Calculated properties

HSE06 run on monoclinic ZnInGaSe2Te2 (C2) (remark: doubtful: it includes the strain energy of another functional's geometry) finished: energy of formation = -0.61 eV per atom
PBEsol run on Pd3C (R-3c) finished: energy of formation = 0.13 eV per atom
r2SCAN run on orthorhombic HfZrTaO6 (Cmmm) finished: energy of formation = -3.36 eV per atom
r2SCAN run on BaAg2ZnSi (Imm2) finished: energy of formation = -0.18 eV per atom
PET-MAD-S 1.6 (machine-learned potential) run on tetragonal NaHg2GaS4 (I-42m) finished: energy of formation = -0.69 eV per atom
r2SCAN+rVV10 run on rhombohedral Ge3Bi2Te6 (R-3m) finished: energy of formation = -0.13 eV per atom [observed: formation enthalpy = -234 kJ/mol]
vdW-DF-cx run on monoclinic NbZrSe2Te2 (Cm) (remark: doubtful: it includes the strain energy of another functional's geometry) finished: energy of formation = -0.88 eV per atom
MACE-MPA-0 (machine-learned potential) run on trigonal Ti3MoIr2 (P-3m1) finished: energy of formation = -0.74 eV per atom
rev-vdW-DF2 run on MoSnPtS6 (P3m1) finished: energy of formation = -0.52 eV per atom
LDA run on monoclinic Hf3PtS4Te4 (P2/m) (remark: doubtful: it includes the strain energy of another functional's geometry) finished: energy of formation = -0.94 eV per atom
LDA run on cubic Ca8Pt (Fm-3m) (remark: doubtful: it includes the strain energy of another functional's geometry) finished: energy of formation = -0.23 eV per atom
LDA run on rhombohedral HfZrTaSe6 (R3) finished: energy of formation = -1.15 eV per atom